Computed values

- Rb2AuBr (Fm-3m), on the lattice of Cs2AuBr: HSEsol calculated lowest direct band-gap energy E_dir 3.567 eV
- TiGe2O6 (P-31m, #162): rigid-ion Morse (force field) bulk elastic modulus 241 GPa
- BaHOCl (P6_3mc, #186), at the lattice parameters of BaHOBr: SG4 ε(0) 8.5
- Al3BN3Sb (P3m1): BLYP D(E) averaged from about 0.2 eV below to about 0.2 eV above EF 0.117 states/eV per atom
- MgPtZn (Pm): PBEsol D(E) averaged from about 0.2 eV below to about 0.2 eV above EF 0.305 states/eV per atom, G_VRH 43.44 GPa, Hill Young's modulus EH 116.4 GPa, Drude ħω_p (rms average over x, y and z) 6.183 eV, direction-averaged ρλ 11.27 10⁻¹⁶ Ω m², Hill-averaged Poisson ratio 0.340
- AlTa2 (Fmmm, #69): r²SCAN density ρ 12.53 g/cc, mean NN distance 2.794 Å, lattice parameter along the a axis 3.531 Å, b lattice parameter 4.392 Å, lattice constant c 13.29 Å, average Ta-site bond length (8 nearest neighbors) 2.835 Å [experimental value: AlTa2 (P42/mnm): density = 12.774 g/cm³ (X-ray)]
- Na2GeTeO6 (R-3, #148): PBEsol elastic tensor component C13 78.83 GPa, elastic tensor component C33 273.1 GPa, elastic tensor component C44 67.20 GPa, Hill-averaged Poisson ratio 0.265, longitudinal sound speed in the polycrystalline material 7.048 km/s, transverse elastic wave velocity in the polycrystal 3.986 km/s
- Hf3SnCGe3 (P3m1, #156): LDA D(E) averaged from about 0.2 eV below to about 0.2 eV above EF 0.194 states/eV per atom